Computed values

According to r2SCAN, a (102) slab of PrCuAs2 (P4/nmm, #129) (remark: on (102), nearest to As and Pr) has a barrier to splitting adsorbed H2 in r2SCAN of 0.61 eV, a barrier to splitting gaseous H2 in r2SCAN of 0.464 eV, an energy of H2's fragments side by side in r2SCAN of -0.12 eV and a transition-state energy for splitting H2 in r2SCAN of 0.46 eV.
At the r2SCAN level, a (112) slab of Ca2AgAu2 (Immm, #71) (remark: on (112), next to Ag and Ca) shows a barrier to splitting adsorbed H2 in r2SCAN of 0.40 eV, a barrier to splitting gaseous H2 in r2SCAN of 0.335 eV, an energy of H2's fragments side by side in r2SCAN of -0.40 eV and a transition-state energy for splitting H2 in r2SCAN of 0.33 eV.
At the r2SCAN level, a (112) slab of TmPtGa5 (P4/mmm, #123) (remark: on (112), next to Pt) shows a barrier to splitting adsorbed H2 in r2SCAN of 0.43 eV, an energy of H2's fragments side by side in r2SCAN of -0.23 eV and a transition-state energy for splitting H2 in r2SCAN of 0.17 eV.
According to r2SCAN, a (01-18) slab of Hf4CN3 (R-3m, #166) (remark: on (01−18), next to Hf) has a barrier to splitting adsorbed H2 in r2SCAN of 0.43 eV, a barrier to splitting gaseous H2 in r2SCAN of 0.31 eV, an energy of H2's fragments side by side in r2SCAN of -0.99 eV and a transition-state energy for splitting H2 in r2SCAN of 0.31 eV.
At the r2SCAN level, the (100) surface of Y3C4 (P4/mnc) (remark: on (100), next to Y) shows a barrier to splitting adsorbed H2 in r2SCAN of 0.23 eV, a barrier to splitting gaseous H2 in r2SCAN of 0.091 eV, an energy of H2's fragments side by side in r2SCAN of -1.15 eV and a transition-state energy for splitting H2 in r2SCAN of 0.09 eV.
At the r2SCAN level, a (20-21) slab of Sc6Ga2O (P-3m1, #164) (remark: on (20−21), next to Sc) shows a barrier to splitting adsorbed H2 in r2SCAN of 0.18 eV, a transition-state energy for splitting H2 in r2SCAN of -0.03 eV and an energy of H2's fragments side by side in r2SCAN of -1.44 eV.